crystal, space group, functional, compression modulus [GPa]
Ba1 Ge2 Mn2, I4/mmm, r2SCAN, 57